Calculated properties

formula	space group	theory	remark	result
MnGaP2O8	C2	BEEF-vdW	doubtful	hole effective mass (harmonic mean over directions) 3.870 m0
Ba1 Br2 Ca2 I4	C2	r2SCAN meta-GGA	doubtful	hole effective mass (harmonic mean over directions) 2.265 m0
Cd1 K1 Li1 O2	C2/m	DFT (PBEsol)	doubtful	hole effective mass (harmonic mean over directions) 2.347 m0
In1 O8 Rh2 Sc1 Zn2	C2/m	vdW-DF2	-	hole effective mass (harmonic mean over directions) 1.926 m0
Ga1 Ge1 Na1	P63/mmc	rSCAN	doubtful	hole effective mass (harmonic mean over directions) 0.102 m0
Cd2 Hg1 Te4 Zn1	Pm	r2SCAN meta-GGA	-	hole effective mass (harmonic mean over directions) 0.183 m0; Γ-point frequency of the computational cell's topmost phonon branch 167.9 cm⁻¹; mixing energy relative to Cd3ZnTe4 and Hg3ZnTe4 in the Pm structure 1.957 meV/atom
Ca2 Mg4 S5 Te1	C2/m	GAM	doubtful	hole effective mass (harmonic mean over directions) 0.402 m0
MgGa2SnN4	Pmm2	mBJ	doubtful	hole effective mass (harmonic mean over directions) 1.412 m0
Pb3SnTe4	R-3m	DFT (PBEsol)	doubtful	hole effective mass (harmonic mean over directions) 0.083 m0
Al1 Ga1 In2 S6	P1	EV93	doubtful	hole effective mass (harmonic mean over directions) 0.801 m0
Al1 Ga1 In2 S2 Se2	Pm	rev-vdW-DF2	-	hole effective mass (harmonic mean over directions) 0.259 m0
B6 P1 Sb5	P31m	DFT (PBEsol)	-	hole effective mass (harmonic mean over directions) 0.314 m0; isotropic shear modulus μ (Hill approximation) 97.22 GPa; Hill Young's modulus E_H 227.5 GPa; Γ-point frequency of the computational cell's topmost phonon branch 694.6 cm⁻¹; mixing energy relative to BP and BSb in the P63mc structure 31.57 meV/atom; Poisson's ratio (Hill) 0.170
LiGaSnS4	I-4	r2SCAN meta-GGA	-	hole effective mass (harmonic mean over directions) 0.763 m0
K1 O5 Sb1 Zr1	C2/c	r2SCAN meta-GGA	doubtful	hole effective mass (harmonic mean over directions) 0.756 m0
Ca4 Se3 Sn2 Te3	C2/m	r2SCAN meta-GGA	-	hole effective mass (harmonic mean over directions) 0.392 m0; mixing energy relative to Ca2SnTe3 and Ca2SnSe3 in the P-3m1 structure 26.30 meV/atom
Ag1 K5 O2 S1	P4/mmm	DFT (PBEsol)	doubtful	hole effective mass (harmonic mean over directions) 2.158 m0
Au1 Cs1 O2	C2/m	r2SCAN+rVV10	doubtful: it relaxed to a cell whose proportions differ from the given one's by over 8%	hole effective mass (harmonic mean over directions) 1.425 m0; median energy of optical excitations 6.365 eV
CsRb2SbF6	R3	DFT (PBEsol)	doubtful	hole effective mass (harmonic mean over directions) 4.183 m0
Au1 Br2 Cl1 Na4	P2/m	r2SCAN meta-GGA	-	hole effective mass (harmonic mean over directions) 0.807 m0
Bi2 Mg2 O7	C2/m	optB86b-vdW+U	-	hole effective mass (harmonic mean over directions) 1.415 m0
H4 Pt1 Sr2	I4/mmm	LAK	-	hole effective mass (harmonic mean over directions) 0.579 m0
Cd1 Cs1 F6 Sc1	P312	r2SCAN meta-GGA	doubtful	hole effective mass (harmonic mean over directions) 6.806 m0
Bi1 O4 Sb1	I41/a	SG4	-	hole effective mass (harmonic mean over directions) 1.547 m0
As1 Bi1 Ca1 Mg2	P3m1	DFT (PBEsol)	-	hole effective mass (harmonic mean over directions) 0.175 m0; isotropic shear modulus μ (Hill approximation) 29.12 GPa; Hill Young's modulus E_H 71.78 GPa; c11 84.37 GPa; c12 31.74 GPa